Computed values

| compound | method | remark | result |
|---|---|---|---|
| gas-phase reaction TiCl3(O2CH) → TiHCl3 + CO2 | PBE0-D3(BJ) | not checked against measurements | activation enthalpy at 298 K (one step) 147.1 kJ/mol; activation entropy at 298 K and 1 bar (one step) -1 J/(mol K) |
| gas-phase reaction TeEt2 + HF → TeEtF + C2H6 | r²SCAN-D4//PBE0-D3(BJ) | not checked against measurements; the barrier from the reactants' complex may be much higher | activation enthalpy at 298 K (one step, from separated reactants) 186.9 kJ/mol |
| gas-phase silylation reaction MoCl5 + SiH2Cl2 → Mo(SiHCl2)Cl4 + HCl | ωB97M-V//ωB97X-D3(BJ) (ωB97X-V for some structures) | not checked against measurements | activation enthalpy at 298 K (from separated reactants, doublet path) 90.1 kJ/mol |
| gas-phase reaction MoOBr4 + SiH4 → Mo(O)HBr3 + SiH3Br | CCSD(T)//PBE0-D3(BJ) | not checked against measurements | activation enthalpy at 298 K (one step, from separated reactants) 78.3 kJ/mol |